Calculations on the thermal Mo ALD recipe on Mo(110) with MoO2F2 dosed first and AlH3(N(CH3)3) second (doses: 10 Pa for 2 s then 100 Pa for 10 s, with 5 s purges) with a mean-field microkinetic model on RPBE//rev-vdW-DF2 (worse than guessing on published processes) (remark: this model missed its lab check; saturation is unsure, as dense layers rebuild the surface; no growth of Mo, with solid Al2O3 favoured; that may be false, as this functional puts deposition too far uphill; the co-reactant alone keeps depositing its own metal; not yet steady) yield a net areal density of Mo atoms added per cycle at 100 °C of 0.00 atoms/nm².